Q: What does LDA give for Sr2IrNi2 (space group Immm, no. 71) (remark: doubtful: it includes the strain energy of another functional's geometry)?
A: The formation energy is -0.09 eV/atom.